NiCo6Ag (space group P4/mmm), at 9 GPa by DFT (r2SCAN) => (V − V0)/V0 -4.540 %
RaMnTeO6 (space group P312), pressure: 2 GPa by DFT (PBEsol) => (V − V0)/V0 -1.951 %